Computed values

At the HISS level, Mg on Ga's site with added H near the interface of Al2O3 on GaN(0001) (distance from interface 1 6.2 Å, within GaN, (0001) Ga-face in contact with Al2O3) (remark: one site in one model; shallow levels aren't counted) shows an equilibrium defect charge state across the full band gap of GaN of 0.00 e.
At the HISS level, Ga_Si near the SiO2/GaN polar-face interfaces (2.5 Å into amorphous SiO2 from interface 1 (Ga face, (0001), of GaN), site bonded to 4 O) (remark: one site in one model; shallow levels aren't counted) shows an equilibrium defect charge state across the full band gap of GaN of -1 e.
At the r²SCAN level, an N vacancy near the interface of Si3N4 on GaN(1-100) (4.1 Å into the amorphous Si3N4 from interface 2, at a site bonded to 3 Si) (remark: one site in one model; shallow levels aren't counted) shows an equilibrium defect charge state across the full band gap of GaN of 1 e.
At the r²SCAN level, V_O + F near the Al2SiO5/GaN(0001) interface (1.1 Å deep in a-Al2SiO5 on N-face GaN (000-1), interface 2) (remark: one site in one model; shallow levels aren't counted) shows an equilibrium defect charge state across the full band gap of GaN of 1 e.